Simulation summary

- Al2O3 (C2/m): DFT-r2SCAN formation energy -3.27 eV/atom; vs experiment: Al2O3 (α, R-3c): formation enthalpy = -1675.7 kJ/mol, or -3.4735 eV/atom